First-principles data

## gas-phase dissociation WO2Et2 → WO2Et + C2H5
ωB97M-V//ωB97X-D3(BJ) results
remark: not checked against measurements
D_0: 3.19 eV

## the gas-phase dissociative electron attachment e⁻ + TaCl3Br → TaCl3⁻ + Br
B2GP-PLYP-D3(BJ)//ωB97X-D3(BJ) results
remark: not checked against measurements; a ground state's spin is unsure
E$_{th}$ (thermochemical, 0 K): 2.54 eV

## dissociation of WH$_{2}$F$_{2}$ into WHF$_{2}$ and H in the gas phase
PBE0-D3(BJ)//ωB97X-D3(BJ) results
remark: not checked against measurements; a ground state's spin is unsure
D_0: 2.87 eV

## ferroelectric Pca21-phase Hf$_{0.25}$Zr$_{0.75}$O$_{2}$ with uncompensated V_O (3.12% of O sites), stress-free, one quasi-random Zr24Hf8O62 cell
PBEsol results
remark: not checked against measurements
ε$_{r}$^S (static, mean): 25.3
average ion-clamped dielectric constant ε$_{∞}$: 5.97
clamped static relative permittivity along a (long axis): 22.4
static dielectric tensor component ε$_{22}$ at constant strain: 27.5
ε$_{c}$ at fixed strain (static, polar axis): 25.8